{"compound": "Co3CuInSn", "space_group": "P3m1", "method": "vdW-DF-cx", "average DOS within approximately ±0.2 eV of the Fermi level [states/eV per atom]": 0.692}
{"compound": "ReMoP2", "space_group": "P63/mmc", "method": "HSE06", "average DOS within approximately ±0.2 eV of the Fermi level [states/eV per atom]": 0.287, "Voigt–Reuss–Hill shear modulus [GPa]": 147.3, "VRH-averaged elastic modulus E [GPa]": 373.0, "c11 [GPa]": 379.8, "c12 [GPa]": 167.3, "c13 [GPa]": 199.3}
{"compound": "BaNiCu2", "space_group": "R3m", "system": "+2% biaxial strain in the (0001) plane", "method": "LDA", "average DOS within approximately ±0.2 eV of the Fermi level [states/eV per atom]": 0.568, "Fermi-surface average of vF [10⁵ m/s]": 4.915}
{"compound": "BaYCo2O5", "space_group": "P4/mmm", "system": "no spin", "method": "r2SCAN", "average DOS within approximately ±0.2 eV of the Fermi level [states/eV per atom]": 0.634, "E − E(FM start) [meV per Co atom]": 280.1}